First-principles data

tetragonal RbMg4Sb3 [P4/mmm, tetragonal] | PET-OMat-S (machine-learned potential) (remark: without LO-TO splitting) | highest zone-center phonon frequency 263 cm-1